Formula, Symmetry, Case, Method, Remark, Result
monoclinic hafnium oxide, -, "Vac_O-In_Hf pair, most stable geometry for each charge state", HSEsol, not checked against measurements, "lowest principal value of the force dipole tensor at defect charge q = +1, Fermi level at the top of the valence band (positive when it dilates the crystal) -2.4 eV; elastic dipole P_mid (intermediate eigenvalue, positive for outward expansion of the crystal), charge +1, EF = VBM 2.7 eV; maximum eigenvalue of the elastic dipole tensor Pij for q = +1 and EF = E_VBM (positive = expansive) 5.1 eV"
monoclinic zirconia, -, "N_O-N_O pair, most stable geometry for each charge state", DFT-r2SCAN, the supercell may bias an open shell's anisotropy; not checked against measurements, "lowest principal value of the force dipole tensor at defect charge q = +3, Fermi level at the top of the valence band (positive when it dilates the crystal) 0.0 eV; elastic dipole P_mid (intermediate eigenvalue, positive for outward expansion of the crystal), charge +3, EF = VBM 7.7 eV; maximum eigenvalue of the elastic dipole tensor Pij for q = +3 and EF = E_VBM (positive = expansive) 8.3 eV"
germanium-I, -, "S_Ge-In_Ge pair, most stable geometry for each charge state", DFT-HSE06, -, "minimum principal component of the elastic dipole tensor for q = 0 (positive = expansive) 2.3 eV; second-largest principal component of the elastic dipole tensor for charge state 0 (positive if the defect expands the lattice) 8.3 eV; highest principal component of the elastic dipole tensor, P_max (charge state 0, positive for expansion of the host) 8.3 eV"
diamond cubic Si, Fd-3m, "Pt on Si's site next to Te on Si's site, in its lowest form at each charge", DFT-HSE06, the spin is unsure, "minimum principal component of the elastic dipole tensor for q = 0 (positive = expansive) -3.6 eV; second-largest principal component of the elastic dipole tensor for charge state 0 (positive if the defect expands the lattice) 11.6 eV; highest principal component of the elastic dipole tensor, P_max (charge state 0, positive for expansion of the host) 11.8 eV"
rutile GeO2, P42/mnm, "Cd on Ge's site, in its lowest form at each charge", DD-r²SCAN, not checked against measurements, "lowest principal value of the force dipole tensor at defect charge q = -2, Fermi level at the top of the valence band (positive when it dilates the crystal) 18.3 eV; elastic dipole P_mid (intermediate eigenvalue, positive for outward expansion of the crystal), charge -2, EF = VBM 32.7 eV; maximum eigenvalue of the elastic dipole tensor Pij for q = -2 and EF = E_VBM (positive = expansive) 32.7 eV"
HfZrO4, Pc, "Sc on Hf's site next to a vacancy of O, an ordered alloy, in its lowest form at each charge", DFT-r2SCAN, the supercell may bias an open shell's anisotropy; not checked against measurements, "minimum principal component of the elastic dipole tensor for q = 0 (positive = expansive) -3.4 eV; second-largest principal component of the elastic dipole tensor for charge state 0 (positive if the defect expands the lattice) 0.1 eV; highest principal component of the elastic dipole tensor, P_max (charge state 0, positive for expansion of the host) 2.1 eV"
β-gallium oxide, #12, "S_O-Be_Ga pair, most stable geometry for each charge state", DFT-r2SCAN, not checked against measurements, "lowest principal value of the force dipole tensor at defect charge q = +1, Fermi level at the top of the valence band (positive when it dilates the crystal) -7.7 eV; elastic dipole P_mid (intermediate eigenvalue, positive for outward expansion of the crystal), charge +1, EF = VBM 4.1 eV; maximum eigenvalue of the elastic dipole tensor Pij for q = +1 and EF = E_VBM (positive = expansive) 12.0 eV"
alpha-Al2O3, R-3c, "Ca on Al's site next to Zn on Al's site, in its lowest form at each charge", DD-r²SCAN, the pair may not be bound; not checked against measurements, "lowest principal value of the force dipole tensor at defect charge q = -2, Fermi level at the top of the valence band (positive when it dilates the crystal) 18.1 eV; elastic dipole P_mid (intermediate eigenvalue, positive for outward expansion of the crystal), charge -2, EF = VBM 40.3 eV; maximum eigenvalue of the elastic dipole tensor Pij for q = -2 and EF = E_VBM (positive = expansive) 44.2 eV"
wurtzite GaN, P63mc, "Sn on Ga's site next to interstitial N, in its lowest form at each charge", DD-r²SCAN, not checked against measurements, "minimum principal component of the elastic dipole tensor for q = 0 (positive = expansive) 13.9 eV; second-largest principal component of the elastic dipole tensor for charge state 0 (positive if the defect expands the lattice) 23.5 eV; highest principal component of the elastic dipole tensor, P_max (charge state 0, positive for expansion of the host) 24.5 eV"
Si2N2O, Cmc21, "N on O's site next to a vacancy of O, in its lowest form at each charge", DFT-HSE06, not checked against measurements, "lowest principal value of the force dipole tensor at defect charge q = -1, Fermi level at the top of the valence band (positive when it dilates the crystal) -8.8 eV; elastic dipole P_mid (intermediate eigenvalue, positive for outward expansion of the crystal), charge -1, EF = VBM -5.4 eV; maximum eigenvalue of the elastic dipole tensor Pij for q = -1 and EF = E_VBM (positive = expansive) -0.7 eV"
zinc-blende GaAs, F-43m, "C on As's site next to Ga on As's site, in its lowest form at each charge", DFT-r2SCAN, the spin is unsure, "lowest principal value of the force dipole tensor at defect charge q = +1, Fermi level at the top of the valence band (positive when it dilates the crystal) -13.1 eV; elastic dipole P_mid (intermediate eigenvalue, positive for outward expansion of the crystal), charge +1, EF = VBM -12.0 eV; maximum eigenvalue of the elastic dipole tensor Pij for q = +1 and EF = E_VBM (positive = expansive) -1.9 eV"
zinc-blende ZnS, #216, "Si_i center, in the lowest-energy configuration along its migration path", DFT-r2SCAN, a rival form or path lies close; not checked against measurements, "minimum principal component of the elastic dipole tensor for q = 0 (positive = expansive) 12.0 eV; second-largest principal component of the elastic dipole tensor for charge state 0 (positive if the defect expands the lattice) 14.1 eV; highest principal component of the elastic dipole tensor, P_max (charge state 0, positive for expansion of the host) 15.8 eV"
rhombohedral perovskite lanthanum aluminate, -, "Mg_Al-F_O pair, most stable geometry for each charge state", DFT-HSE06, "rough, as the host's stress is far from linear; the supercell may bias an open shell's anisotropy; not checked against measurements", "lowest principal value of the force dipole tensor at defect charge q = +1, Fermi level at the top of the valence band (positive when it dilates the crystal) 3.1 eV; elastic dipole P_mid (intermediate eigenvalue, positive for outward expansion of the crystal), charge +1, EF = VBM 12.1 eV; maximum eigenvalue of the elastic dipole tensor Pij for q = +1 and EF = E_VBM (positive = expansive) 13.9 eV"
4H-silicon carbide, -, "Vac_Si-B_Si pair, most stable geometry for each charge state", DFT-r2SCAN, the spin is unsure; the pair may not be bound; not checked against measurements, "lowest principal value of the force dipole tensor at defect charge q = -2, Fermi level at the top of the valence band (positive when it dilates the crystal) -9.8 eV; elastic dipole P_mid (intermediate eigenvalue, positive for outward expansion of the crystal), charge -2, EF = VBM -4.7 eV; maximum eigenvalue of the elastic dipole tensor Pij for q = -2 and EF = E_VBM (positive = expansive) -0.3 eV"
wurtzite ZnO, P63mc, "Cd on Zn's site, in its lowest form at each charge", DFT-r2SCAN, not checked against measurements, "minimum principal component of the elastic dipole tensor for q = 0 (positive = expansive) 6.7 eV; second-largest principal component of the elastic dipole tensor for charge state 0 (positive if the defect expands the lattice) 7.2 eV; highest principal component of the elastic dipole tensor, P_max (charge state 0, positive for expansion of the host) 7.2 eV"
w-aluminum nitride, -, "N_i-Sc_Al pair, most stable geometry for each charge state", DFT-r2SCAN, not checked against measurements, "minimum principal component of the elastic dipole tensor for q = 0 (positive = expansive) 14.4 eV; second-largest principal component of the elastic dipole tensor for charge state 0 (positive if the defect expands the lattice) 22.1 eV; highest principal component of the elastic dipole tensor, P_max (charge state 0, positive for expansion of the host) 28.5 eV"
wurtzite beryllium oxide, -, "Li_Be-Li_Be pair, most stable geometry for each charge state", HSEsol, not checked against measurements, "lowest principal value of the force dipole tensor at defect charge q = +1, Fermi level at the top of the valence band (positive when it dilates the crystal) 4.2 eV; elastic dipole P_mid (intermediate eigenvalue, positive for outward expansion of the crystal), charge +1, EF = VBM 20.7 eV; maximum eigenvalue of the elastic dipole tensor Pij for q = +1 and EF = E_VBM (positive = expansive) 25.6 eV"
zinc-blende ZnSe, -, "Vac_Se-Vac_Se pair, most stable geometry for each charge state", DD-r²SCAN, not checked against measurements, "lowest principal value of the force dipole tensor at defect charge q = +2, Fermi level at the top of the valence band (positive when it dilates the crystal) -2.1 eV; elastic dipole P_mid (intermediate eigenvalue, positive for outward expansion of the crystal), charge +2, EF = VBM 4.9 eV; maximum eigenvalue of the elastic dipole tensor Pij for q = +2 and EF = E_VBM (positive = expansive) 5.9 eV"
α-tungsten, -, "Vac_W-Nb_W pair, in the lowest-energy configuration along its migration path", RPBE, the same calculation in PBEsol missed its lab check, "lowest eigenvalue of the elastic dipole tensor (positive for lattice expansion) -7.7 eV; middle principal value of the elastic dipole tensor Pij (positive = expands the crystal) -5.9 eV; elastic dipole tensor, max. principal value (> 0 for expansion) -5.9 eV"
cubic Sc2O3, Ia-3, "F on O's site next to F on O's site, in its lowest form at each charge", DFT-HSE06, the supercell may bias an open shell's anisotropy; not checked against measurements, "lowest principal value of the force dipole tensor at defect charge q = -1, Fermi level at the top of the valence band (positive when it dilates the crystal) 6.7 eV; elastic dipole P_mid (intermediate eigenvalue, positive for outward expansion of the crystal), charge -1, EF = VBM 7.8 eV; maximum eigenvalue of the elastic dipole tensor Pij for q = -1 and EF = E_VBM (positive = expansive) 11.9 eV"
rock-salt magnesium oxide, -, "Vac_Mg-Ti_Mg pair, most stable geometry for each charge state", DFT-HSE06, the supercell may bias an open shell's anisotropy; not checked against measurements, "lowest principal value of the force dipole tensor at defect charge q = -2, Fermi level at the top of the valence band (positive when it dilates the crystal) 7.0 eV; elastic dipole P_mid (intermediate eigenvalue, positive for outward expansion of the crystal), charge -2, EF = VBM 8.0 eV; maximum eigenvalue of the elastic dipole tensor Pij for q = -2 and EF = E_VBM (positive = expansive) 10.0 eV"
bixbyite indium oxide, -, "Ga_In-C_O pair, most stable geometry for each charge state", DFT-r2SCAN, not checked against measurements, "lowest principal value of the force dipole tensor at defect charge q = +4, Fermi level at the top of the valence band (positive when it dilates the crystal) 13.2 eV; elastic dipole P_mid (intermediate eigenvalue, positive for outward expansion of the crystal), charge +4, EF = VBM 16.5 eV; maximum eigenvalue of the elastic dipole tensor Pij for q = +4 and EF = E_VBM (positive = expansive) 26.0 eV"
β-silicon nitride, -, "H_i-Ti_Si pair, most stable geometry for each charge state", DD-r²SCAN, not checked against measurements, "lowest principal value of the force dipole tensor at defect charge q = +1, Fermi level at the top of the valence band (positive when it dilates the crystal) 12.0 eV; elastic dipole P_mid (intermediate eigenvalue, positive for outward expansion of the crystal), charge +1, EF = VBM 15.1 eV; maximum eigenvalue of the elastic dipole tensor Pij for q = +1 and EF = E_VBM (positive = expansive) 16.9 eV"
quartz (silica), #154, "S_O-P_Si pair, most stable geometry for each charge state", DFT-r2SCAN, the pair may not be bound; the supercell may bias an open shell's anisotropy; not checked against measurements, "lowest principal value of the force dipole tensor at defect charge q = +2, Fermi level at the top of the valence band (positive when it dilates the crystal) -3.0 eV; elastic dipole P_mid (intermediate eigenvalue, positive for outward expansion of the crystal), charge +2, EF = VBM -1.4 eV; maximum eigenvalue of the elastic dipole tensor Pij for q = +2 and EF = E_VBM (positive = expansive) 4.9 eV"
hexagonal La2O3, P-3m1, "Hf on La's site next to interstitial O, in its lowest form at each charge", DFT-HSE06, not checked against measurements, "lowest principal value of the force dipole tensor at defect charge q = -1, Fermi level at the top of the valence band (positive when it dilates the crystal) 1.6 eV; elastic dipole P_mid (intermediate eigenvalue, positive for outward expansion of the crystal), charge -1, EF = VBM 1.6 eV; maximum eigenvalue of the elastic dipole tensor Pij for q = -1 and EF = E_VBM (positive = expansive) 8.0 eV"
zinc-blende gallium phosphide, #216, "Si_Ga-Si_Ga pair, most stable geometry for each charge state", DFT-HSE06, the pair may not be bound; not checked against measurements, "lowest principal value of the force dipole tensor at defect charge q = +2, Fermi level at the top of the valence band (positive when it dilates the crystal) -3.2 eV; elastic dipole P_mid (intermediate eigenvalue, positive for outward expansion of the crystal), charge +2, EF = VBM -3.0 eV; maximum eigenvalue of the elastic dipole tensor Pij for q = +2 and EF = E_VBM (positive = expansive) -2.7 eV"
Cu2O, Pn-3m, "interstitial K, in the lowest form on its migration path", DFT-PBEsol, a rival form or path lies close; not checked against measurements, "lowest principal value of the force dipole tensor at defect charge q = +1, Fermi level at the top of the valence band (positive when it dilates the crystal) 10.5 eV; elastic dipole P_mid (intermediate eigenvalue, positive for outward expansion of the crystal), charge +1, EF = VBM 12.8 eV; maximum eigenvalue of the elastic dipole tensor Pij for q = +1 and EF = E_VBM (positive = expansive) 14.4 eV"